We ran r2SCAN on SnGeTe2 (space group Imma) and found that its configurational energy (R-3m ordering taken as zero) is 11.90 meV/atom.
When ordered InP0.5As0.5 (space group P-4m2) (uniaxial [001] strain of +2%, laterally clamped) is calculated with HSE06, the calculated minimum direct band gap is 0.558 eV.
When LiAu2As2 (space group I4/mmm) is calculated with PET-OMAD-S (machine-learned potential), the ΔH_f is -0.05 eV/atom.
When GaBN2 (space group P-62m) is calculated with LDA, the volume per atom is 10.9 Å³/atom.